Calculated properties

AlN (Fm-3m), -3% biaxial strain in the (001) plane / MEAM (force field) / total energy per atom referenced to zero strain 29.31 meV atom⁻¹ / mean biaxial stress (tension positive) -19.74 GPa
Ge4S2SeTe (Cm), +1.5% uniaxial strain along [001] / PBEsol / total energy per atom referenced to zero strain 0.975 meV atom⁻¹ / σ (uniaxial, tension positive) 0.986 GPa
InGaS3 (R-3), ε_[0001] = +0.75%, uniaxial / MACE-MPA-0 (machine-learned potential) / total energy per atom referenced to zero strain 0.360 meV atom⁻¹ / σ (uniaxial, tension positive) 0.752 GPa
ordered Sc0.6Al0.4N (R-3m), ε_[0001] = -1%, uniaxial / PBEsol / total energy per atom referenced to zero strain 1.555 meV atom⁻¹ / σ (uniaxial, tension positive) -4.750 GPa